Calculated properties

Within HISS, Ga6Se5S (space group P3m1) is found to have a calculated lowest direct bandgap of 2.283 eV. Within SCAN+rVV10, Mg2TiRh4In (space group P4/mmm) is found to have a V/N of 14.7 Å³/atom. Within PBEsol, CuRh3 (space group P4/mmm) (using the IrRh3 cell parameters) is found to have a phonon contribution to the basal-plane electrical resistivity at room temperature of 6.412 μΩ-cm, a phonon-induced electrical resistivity in the c direction at room temperature of 8.159 μΩ-cm, an electron-phonon coupling strength λ of 0.228 and an electronic MFP λe (T = 300 K) of 9.556 nm. Within r2SCAN-L, Al5P3As2 (space group R3m) is found to have a formation energy per atom of -0.68 eV per atom. gallia (space group R-3) was studied in PBEsol, where its lowest Γ-point phonon frequency excluding acoustic modes (imaginary reported as negative) equals 133.2 cm⁻¹, its lattice thermal conductivity at room temperature, averaged over x, y and z equals 7.545 W/(m·K), its lattice thermal conductivity κ⊥ (normal to c) at room temperature equals 8.301 W/(m·K), its κph ∥ c at room temperature equals 6.033 W/(m·K) and its average lattice thermal conductivity of the isotopically pure crystal at room temperature equals 7.572 W/(m·K). Experimentally, Ga2O3 (β, C2/m) has a thermal conductivity of 21 W/(m K) and a thermal conductivity of 0.2 W/(cm K). Within PET-OMAD-S (machine-learned potential), Ti4ZnInO2 (space group P-6m2) is found to have a lowest Γ-point phonon frequency excluding acoustic modes (imaginary reported as negative) of 77.66 cm⁻¹. MnCuZn6 (space group P4/mmm) was studied in WC, where its density of states within about 0.2 eV of the Fermi energy equals 0.320 states/eV per atom, its spin polarisation in the vicinity of the Fermi level equals -26.21 % and its maximum site-projected spin moment equals 3.135 μ_B. LaLu2Ga2 (space group Fmmm) was studied in PET-OMAD-S (machine-learned potential), where its V/N equals 25.5 Å³/atom. Ge3Si5 (space group P-4m2) was studied in HSE06, where its calculated lowest direct bandgap equals 1.176 eV. Within MACE-MPA-0 (machine-learned potential), CaHf2Ir2 (space group I4/mmm) (remark: without LO-TO splitting) is found to have a highest-frequency Γ mode without LO–TO splitting of 155 cm⁻¹. Pb4CGe3 (space group P-4m2) was studied in HSE06, where its lowest Γ-point phonon frequency excluding acoustic modes (imaginary reported as negative) equals 29.41 cm⁻¹. Within HSE06, NaAgF6 (space group R-3m) (under an applied pressure of 1.5 GPa) is found to have a V/N of 13.2 Å³/atom. Within PBEsol, Rh5Zn (space group Cmmm) is found to have a Debye temperature from elastic wave velocities of 435.7 K. Hf2SnS6 (space group P-3m1) (under an applied pressure of 1.5 GPa) was studied in optB88-vdW (remark: without LO-TO splitting), where its highest-frequency Γ mode without LO–TO splitting equals 355 cm⁻¹. Within RS-DDH, Ba2HfZrO6 (space group Fm-3m) is found to have a calculated electronic band gap of 5.29 eV. L10 titanium monoaluminide was studied in PBEsol, where its Debye temperature from elastic wave velocities equals 567.5 K.